Computed values

With r2SCAN+rVV10, we obtain for a 3-atom Zn cluster on the bare m-HfO2(-111) surface (most favorable stacked or standing-up configuration) a shortest Zn-Zn distance in the cluster of 2.56 Å, a shortest distance to a surface O atom of 2.01 Å, a sum of the Bader charges of the cluster atoms of 0.15 e, a net Hirshfeld spin moment of the cluster of 0.0 μ_B and a cluster–support adhesion energy, E_adh (gas-phase cluster fixed in the adsorbed geometry as reference, positive for binding) of 1.19 eV.